First-principles data

orthorhombic TaVP2 [No. 44] by GGA-PBE (remark: doubtful) -> density of states within about 0.2 eV of the Fermi energy 0.228 states/eV per atom
tetragonal LaAgV2O6 [No. 123], at 8 GPa by GGA-PBE -> a-axis lattice constant 3.795 Å, mass density 6.731 g cm⁻³, average nearest-neighbor distance 2.037 Å, shortest V–X distance (X in the first shell) 1.818 Å, volume strain εV -3.808 %